At the HSE06-D3(BJ)//r2SCAN+rVV10 level, the etch step (*O)Si(OH)3 + H2O(g) → *OH + Si(OH)4(g) (H2O breaking the last Si-O back bond, with a neighbouring group of the surface as the proton's relay; once the site has reacted with 1 H2O) on amorphous SiO2 with an OH coverage of 4.1 nm⁻² (at a site where one Si atom starts bonded to O at 1.61, O at 1.62, O at 1.63, O at 1.64 Å, 1.45 nm² cell) (remark: r2SCAN+rVV10 missed its lab check on barriers; one patch of a glass that a learned potential made; one site of one small amorphous model; the surface is metastable, as it has a lower form) shows an activation energy Ea, referenced to the adsorbed state of 1.30 eV, an ETS − E_separated reactants of 0.71 eV, a reverse barrier from the adsorbed products of 1.18 eV and an overall barrier including desorption (largest rise from any state to a later one) of 1.44 eV.

According to ωB97M-V//r2SCAN+rVV10, the reaction Ge2H6(g) + H* → GeH3* + GeH4(g) (exchange with a surface group; the molecule's Ge atom gives one of its own H atoms to the leaving group, and takes the surface's) at a surface Si atom on Si(001)-(2×1):H with a single C atom directly beneath the reaction site (2.36 nm² cell) (remark: not checked against measurements) has an Ea (relative to the adsorbed state) of 1.76 eV, an ETS − E(separated reactants) of 1.29 eV, a reverse barrier from the adsorbed products of 1.64 eV and an overall energy barrier including desorption (largest rise from any state to a later one) of 1.76 eV.